DFT results

a-InGaZnO4 (cooling rate 3 K/ps), O atom (bonded to 1 In and 2 Ga; 3.00 Å from the defect) at an O vacancy holding one H (charge +1; as H on metal; the missing O was bonded to 2 In, 1 Ga and 1 Zn; nearest metals Ga at 1.6 Å, Zn at 2.0 Å, In at 2.2 Å, In at 2.6 Å and Zn at 3.3 Å) by HSE06 on r²SCAN geometries (remark: such values missed their lab check; a learned potential made the glass) → quadrupole coupling C_Q of ¹⁷O 4.97 MHz
SiO2, silicon recoil atom, α-quartz type, PKA coordinated by 4 O, 180-atom supercell, 0 K, recoil direction [-0.76 1 -0.24 0.7], 9° from the direction to a bonded neighbor, impact parameter 0.2 Å with the O atom 1.6 Å ahead, PKA energy 29.7 eV, single trajectory by r2SCAN meta-GGA (remark: not checked against measurements) → potential energy over the perfect crystal's (at the trajectory's highest frame) 22.04 eV
a 4-atom Ni cluster on hydroxylated α-Al2O3(0001), with 15.3 bridging OH per nm², lowest flat-lying form by r²SCAN+rVV10 (remark: may include a change of the surface itself; the flat form isn't level) → shortest Ni-Ni distance within the cluster 2.28 Å, shortest distance to a surface O atom 2.04 Å, net Bader charge on the cluster 0.05 e, net Hirshfeld spin moment on the cluster 5.7 μB, adhesion energy against the free cluster frozen in this shape (positive if bound) 2.41 eV
surface reaction HCHO_ads → HCO_ads + H_ads on single-crystal Ru(10-11) by RPBE//rev-vdW-DF2 (remark: not checked against measurements) → reaction energy (each species adsorbed separately) -0.48 eV
reaction H2* + F* → HF* + H* on Mo(111) by harmonic transition-state theory on r²SCAN+rVV10//rev-vdW-DF2 (remark: the same calculation in rev-vdW-DF2 missed its lab check on barriers; only an estimate, as no saddle converged) → log10 of the forward rate constant in s⁻¹ (200 °C, per site at unit coverages) 6.8, log10 of the forward rate constant in s⁻¹ (300 °C, per site at unit coverages) 7.9, log10 of the forward rate constant in s⁻¹ (400 °C, per site at unit coverages) 8.7, log10 of the backward rate constant in s⁻¹ (300 °C, per site at unit coverages) 12.7
amorphous In-Zn-O with In:Zn = 1:5, In atom (neighbours O at 2.09, 2.18, 2.20, 2.22, 2.24 and 2.25 Å; nearest metal Zn at 2.79 Å), melt-quench model no. 1, without defects by HSE06 ΔSCF on r²SCAN geometries (remark: not checked against measurements; a learned potential made the glass) → core-level In 3d binding-energy shift (relative to its element's mean in the defect-free film) -0.31 eV
monoclinic WO3 (space group P21/c, no. 14), N interstitial (N_i) by r²SCAN with HSE06 band edges (remark: a lower state may be missing; the host's gap is unsure) → transition level above valence band (+3/+1) 2.12 eV, transition level below conduction band (+3/+1) 0.99 eV, transition level above valence band (+1/0) 2.44 eV, transition level below conduction band (+1/0) 0.66 eV
amorphous In-Ga-Zn oxide (In:Ga:Zn = 2:1:2), 91 O atoms, defect-free, quenched sample 4 by r2SCAN meta-GGA (remark: such values missed their lab check; a learned potential made the glass) → mean size of the quadrupole coupling C_Q of ¹⁷O (over all) 3.37 MHz, mean size of the quadrupole coupling C_Q of ¹⁷O (over the 33 bonded to 3 metals) 4.72 MHz, mean size of the quadrupole coupling C_Q of ¹⁷O (over the 57 bonded to 4 metals) 2.63 MHz
chlorinated monoclinic HfO2(-111), with 9.2 Cl per nm², reaction Hf* + 4 Cl* + 2 CH4(g) → Hf vacancy + HfCl2(CH3)2(g) + 2 HCl(g) at a top Hf atom (originally bonded to 4 O and 3 Cl), 1.31 nm² cell by rev-vdW-DF2//r²SCAN+rVV10 (remark: r2SCAN+rVV10 missed its lab check on which materials etch; includes the strain of a crowded layer; may include a rearrangement of the surface) → overall reaction energy per atom removed 4.96 eV
diamond cubic Si (space group Fd-3m, no. 227), complex of the C interstitial and As at a substitutional site (C_i–As_Si), charge 0, spin 1/2, about Cs symmetry, nucleus: Si with 4 Si at 2.35 to 2.36 Å, 5.38 Å from the atom with the most spin, mean of 2 alike by HSE06 hybrid DFT (remark: sensitive to the k-mesh) → net spin on the atom (in its Voronoi cell) 0.010 electrons, net s spin on the atom (in its PAW sphere) 0.001 electrons, net p spin on the atom (in its PAW sphere) 0.003 electrons
product complex of the gas-phase reaction Ti(N(CH3)2)4 + Si(NH2)4 → Ti(NHSi(NH2)3)(N(CH3)2)3 + HN(CH3)2, singlet; second reactant: a molecular model of an amino group; surface modeled: silicon nitride by r²SCAN-D4//ωB97X-D3(BJ) (remark: not checked against measurements) → enthalpy at 298 K relative to the separated reactants -40.9 kJ/mol
gaseous SiH3(iPr-amd), name: (N,N'-diisopropylacetamidinato)silane by r²SCAN-D4//ωB97X-D3(BJ) (remark: not checked against measurements; the ion is at best metastable) → anion vertical detachment energy 0.74 eV